amorphous HfO2 with 6.7 OH per nm², then modified (OH replaced by Cl: 5.0 per nm²), recoil ejection of Cl from the surface, kick along the outward normal to the Cl atom, which has 3 Cl-Hf bonds to the surface and lies 2.01 Å below the highest atom, 1.19 nm² cell at 0 K, one trajectory after a recoil of 7.69 eV by r²SCAN molecular dynamics (remark: the fragment may still share charge with the slab where its flight was stopped; a learned potential made the glass) -> potential energy change ΔV at 8.38 fs along the trajectory 0.73 eV, potential energy change ΔV at 17.32 fs along the trajectory 1.96 eV, potential energy change ΔV at 26.32 fs along the trajectory 3.00 eV, potential energy change ΔV at 36.82 fs along the trajectory 3.81 eV, potential energy change ΔV at 48.82 fs along the trajectory 4.35 eV, potential energy change ΔV at 62.32 fs along the trajectory 4.72 eV